With r2SCAN+rVV10, we obtain for BiInN2 [Pnma] a ΔH$_f$ of 0.22 eV per atom.

Calculations on α-SnS with r2SCAN+D4 yield a ΔH$_f$ of -0.49 eV per atom. In the lab, it shows a formation enthalpy of -105 kJ/mol.

With DFT-r2SCAN, we obtain for Ta$_5$W$_4$B$_2$ [Pmmn] a ΔH$_f$ of -0.38 eV per atom.

With r2SCAN+rVV10, we obtain for Ca$_2$TiNbO$_6$ [P2$_1$/c] a ΔH$_f$ of -3.33 eV per atom.

Calculations on Sr$_6$CaBi$_2$F$_{10}$ [I4/mmm] with DFT-r2SCAN yield a ΔH$_f$ of -3.57 eV per atom.

With DFT-r2SCAN, we obtain for CoIrSb$_6$ [C2/m] a ΔH$_f$ of -0.27 eV per atom.

Calculations on cubic perovskite CaCoH$_3$ with DFT-r2SCAN yield a ΔH$_f$ of -0.52 eV per atom.

With optB86b-vdW, we obtain for PbS$_3$ [P2$_1$/m] a ΔH$_f$ of -0.23 eV per atom.